Relaxed structures from a DFT study of atomic C adsorbed on Ir(100)

They can include metastable forms and reference structures, such as a clean host or a free molecule. Learned potentials proposed many of the starting structures, and made any amorphous part.

A slab (CIr80), relaxed in rev-vdW-DF2 with the first 48 atoms held:
81
Lattice="10.9144 0 0 0 10.9144 0 0 0 22.5" pbc="T T F"
Ir 0 0 6
Ir 2.729 0 6
Ir 5.457 0 6
Ir 8.186 0 6
Ir 0 2.729 6
Ir 2.729 2.729 6
Ir 5.457 2.729 6
Ir 8.186 2.729 6
Ir 0 5.457 6
Ir 2.729 5.457 6
Ir 5.457 5.457 6
Ir 8.186 5.457 6
Ir 0 8.186 6
Ir 2.729 8.186 6
Ir 5.457 8.186 6
Ir 8.186 8.186 6
Ir 1.364 1.364 7.929
Ir 4.093 1.364 7.929
Ir 6.822 1.364 7.929
Ir 9.55 1.364 7.929
Ir 1.364 4.093 7.929
Ir 4.093 4.093 7.929
Ir 6.822 4.093 7.929
Ir 9.55 4.093 7.929
Ir 1.364 6.822 7.929
Ir 4.093 6.822 7.929
Ir 6.822 6.822 7.929
Ir 9.55 6.822 7.929
Ir 1.364 9.55 7.929
Ir 4.093 9.55 7.929
Ir 6.822 9.55 7.929
Ir 9.55 9.55 7.929
Ir 0 0 9.859
Ir 2.729 0 9.859
Ir 5.457 0 9.859
Ir 8.186 0 9.859
Ir 0 2.729 9.859
Ir 2.729 2.729 9.859
Ir 5.457 2.729 9.859
Ir 8.186 2.729 9.859
Ir 0 5.457 9.859
Ir 2.729 5.457 9.859
Ir 5.457 5.457 9.859
Ir 8.186 5.457 9.859
Ir 0 8.186 9.859
Ir 2.729 8.186 9.859
Ir 5.457 8.186 9.859
Ir 8.186 8.186 9.859
Ir 1.364 1.364 11.756
Ir 4.105 1.365 11.809
Ir 6.822 1.364 11.825
Ir 9.538 1.364 11.809
Ir 1.364 4.105 11.809
Ir 4.092 4.092 11.816
Ir 6.822 4.09 11.822
Ir 9.551 4.092 11.816
Ir 1.364 6.821 11.825
Ir 4.09 6.822 11.821
Ir 6.821 6.822 11.816
Ir 9.553 6.822 11.821
Ir 1.364 9.538 11.809
Ir 4.092 9.551 11.816
Ir 6.822 9.554 11.821
Ir 9.551 9.551 11.816
Ir 5.454 0 13.639
Ir 8.189 0 13.64
Ir 5.455 2.729 13.64
Ir 8.189 2.729 13.64
Ir 0 5.454 13.64
Ir 2.729 5.454 13.639
Ir 5.458 5.458 13.639
Ir 8.185 5.458 13.639
Ir 0 8.188 13.64
Ir 2.729 8.188 13.639
Ir 5.458 8.185 13.639
Ir 8.185 8.185 13.639
Ir 2.743 2.743 13.719
Ir 10.899 2.744 13.718
Ir 2.744 10.899 13.718
Ir 10.9 10.899 13.719
C 1.364 1.364 14.33

A slab (CIr80), relaxed in rev-vdW-DF2 with the first 48 atoms held:
81
Lattice="10.9144 0 0 0 10.9144 0 0 0 22.5" pbc="T T F"
Ir 0 0 6
Ir 2.729 0 6
Ir 5.457 0 6
Ir 8.186 0 6
Ir 0 2.729 6
Ir 2.729 2.729 6
Ir 5.457 2.729 6
Ir 8.186 2.729 6
Ir 0 5.457 6
Ir 2.729 5.457 6
Ir 5.457 5.457 6
Ir 8.186 5.457 6
Ir 0 8.186 6
Ir 2.729 8.186 6
Ir 5.457 8.186 6
Ir 8.186 8.186 6
Ir 1.364 1.364 7.929
Ir 4.093 1.364 7.929
Ir 6.822 1.364 7.929
Ir 9.55 1.364 7.929
Ir 1.364 4.093 7.929
Ir 4.093 4.093 7.929
Ir 6.822 4.093 7.929
Ir 9.55 4.093 7.929
Ir 1.364 6.822 7.929
Ir 4.093 6.822 7.929
Ir 6.822 6.822 7.929
Ir 9.55 6.822 7.929
Ir 1.364 9.55 7.929
Ir 4.093 9.55 7.929
Ir 6.822 9.55 7.929
Ir 9.55 9.55 7.929
Ir 0 0 9.859
Ir 2.729 0 9.859
Ir 5.457 0 9.859
Ir 8.186 0 9.859
Ir 0 2.729 9.859
Ir 2.729 2.729 9.859
Ir 5.457 2.729 9.859
Ir 8.186 2.729 9.859
Ir 0 5.457 9.859
Ir 2.729 5.457 9.859
Ir 5.457 5.457 9.859
Ir 8.186 5.457 9.859
Ir 0 8.186 9.859
Ir 2.729 8.186 9.859
Ir 5.457 8.186 9.859
Ir 8.186 8.186 9.859
Ir 1.364 1.363 11.84
Ir 4.091 1.357 11.821
Ir 6.821 1.364 11.815
Ir 9.552 1.357 11.82
Ir 1.364 4.089 11.811
Ir 4.096 4.088 11.809
Ir 6.821 4.09 11.814
Ir 9.547 4.088 11.809
Ir 1.364 6.825 11.811
Ir 4.096 6.827 11.809
Ir 6.822 6.824 11.814
Ir 9.547 6.827 11.809
Ir 1.364 9.552 11.84
Ir 4.091 9.558 11.82
Ir 6.822 9.551 11.815
Ir 9.552 9.558 11.821
Ir 5.476 0 13.643
Ir 8.167 0 13.643
Ir 5.46 2.734 13.638
Ir 8.183 2.734 13.638
Ir 2.737 2.761 13.641
Ir 10.906 2.761 13.641
Ir -0.001 5.457 13.631
Ir 2.729 5.457 13.631
Ir 5.456 5.457 13.632
Ir 8.187 5.457 13.632
Ir 2.737 8.153 13.641
Ir 5.46 8.18 13.638
Ir 8.183 8.18 13.638
Ir 10.906 8.153 13.641
Ir 2.854 0 13.79
Ir 10.788 0 13.79
C 1.365 10.912 14.88
